DFT results

r2SCAN predicts that Cs<sub>3</sub>AuI<sub>2</sub> (space group I4/mmm, no. 139) (same cell size and shape as Rb<sub>3</sub>AuI<sub>2</sub>) has a mean distance to the nearest neighbour of 3.561 Å and a mean distance from the Cs site to its 6 nearest neighbours of 3.642 Å.
r2SCAN gives Ruddlesden-Popper Ba<sub>2</sub>ZrO<sub>4</sub> (uniaxial strain ∥ [100]: +2%, transverse dimensions constant) a mean distance to the nearest neighbour of 2.265 Å and a longest distance from Ba to its first shell of neighbours of 3.000 Å.
r2SCAN predicts that Na<sub>2</sub>SrGeCl<sub>6</sub> (space group R3, no. 146) (same cell size and shape as Ag<sub>2</sub>SrGeCl<sub>6</sub>) has a mean distance to the nearest neighbour of 2.708 Å and a mean distance from the Na site to its 6 nearest neighbours of 2.791 Å.
HSE06 predicts that LaBrClI (space group Pm) (+3.38% shear strain between [100] and [010]) has a mean distance to the nearest neighbour of 3.059 Å, a shortest distance from La to its first shell of neighbours of 2.903 Å and a longest distance from La to its first shell of neighbours of 3.539 Å.
HSE06+D3 gives 1T-stannic sulfide (shear strain of +1.5% between the [0001] and [11-20] directions) a mean distance to the nearest neighbour of 2.556 Å, a shortest distance from Sn to its first shell of neighbours of 2.556 Å and a longest distance from Sn to its first shell of neighbours of 2.559 Å.
r2SCAN gives Mg2CdO3 (space group P-6m2) (on the lattice of Mg2ZnO3) a mean distance to the nearest neighbour of 1.988 Å and a mean distance from the Cd site to its 5 nearest neighbours of 2.088 Å.
r2SCAN predicts that Hf<sub>2</sub>VW (space group Fm-3m, no. 225) (same cell size and shape as Nb<sub>2</sub>VW) has a mean distance to the nearest neighbour of 2.768 Å and a mean distance from the Hf site to its 8 nearest neighbours of 2.768 Å.
r2SCAN predicts that Hg<sub>7</sub>S<sub>6</sub>Se (space group R3m, no. 160) (same cell size and shape as Cd<sub>7</sub>S<sub>6</sub>Se) has a mean distance to the nearest neighbour of 2.551 Å and a mean distance from the Hg site to its 4 nearest neighbours of 2.562 Å.
r2SCAN gives Rb<sub>2</sub>Te<sub>5</sub> (space group C2/m, no. 12) (same cell size and shape as Cs<sub>2</sub>Te<sub>5</sub>) a mean distance to the nearest neighbour of 3.134 Å and a mean distance from the Rb site to its 10 nearest neighbours of 4.042 Å.
r2SCAN gives Hf<sub>2</sub>ZrTiO<sub>8</sub> (space group Cmm2, no. 35) (+2.4% biaxial (001) strain at constant perpendicular cell length) a mean distance to the nearest neighbour of 2.047 Å, a shortest distance from Hf to its first shell of neighbours of 2.089 Å and a longest distance from Hf to its first shell of neighbours of 2.150 Å.
HSE06 gives K<sub>2</sub>BiO<sub>3</sub>F (space group I4mm, no. 107) (same cell size and shape as K<sub>2</sub>NbO<sub>3</sub>F) a mean distance to the nearest neighbour of 2.204 Å and a mean distance from the Bi site to its 6 nearest neighbours of 2.048 Å.
r2SCAN gives L12 Fe3Ga (space group Pm-3m) (+3% shear strain between [001] and [110]) a mean distance to the nearest neighbour of 2.547 Å, a shortest distance from Ga to its first shell of neighbours of 2.547 Å and a longest distance from Ga to its first shell of neighbours of 2.602 Å.